Crystal & Case & Method & Remark & Bader charge on Zr in the ground state [e] & Final-state partial charge on Zr from Bader analysis, including the charge of the core hole [e] & Initial-state ΔBE(Zr 3d5/2) range across like atoms (max − min) [eV] \\
\hline
hydroxylated monoclinic ZrO2(-111), with 4.5 bridging OH per nm² & surface Zr atom (bonded to 6 O, and to N of the adsorbate; 1.5 Å below the adsorbate-free surface's top heavy atom; one of 2 alike) beside the adsorbed product of the step O-H* + Hf(NEtMe)4 → O-Hf(NEtMe)3* + HNEtMe, coverage 0.75 per nm² & r2SCAN on r2SCAN+rVV10 geometries & the product may have lower forms & 2.64 & 2.66 & 0.22 \\